DFT results

Within r²SCAN, an O vacancy near the interface of amorphous SiO2 on amorphous InGaZnO4 (model 2) (5.2 Å into the amorphous InGaZnO4 from interface 1, at a site bonded to 1 Ga + 1 In + 2 Zn) (remark: one site in one model; a metastable level in HSE06; the glass itself may hold the carrier; not converged with the cell's size; the same calculation in HSE06 missed its lab check) is found to have an Et − Ev (+1/0), a-InGaZnO4 of 1.16 eV. Within r²SCAN, V_Ga in the near-interface region of an amorphous Al2O3/amorphous InGaZnO4 heterostructure (0.4 Å into the amorphous InGaZnO4 from interface 1) (remark: one site in one model; one charge is only metastable; the glass itself may hold the carrier; the defect moves or rebonds away from this site; includes a wider rearrangement of the stack; the same calculation in HSE06 missed its lab check) is found to have an Et − Ev (+3/+2), a-InGaZnO4 of -0.18 eV and an Et − Ev (+3/+1), a-InGaZnO4 of -0.28 eV.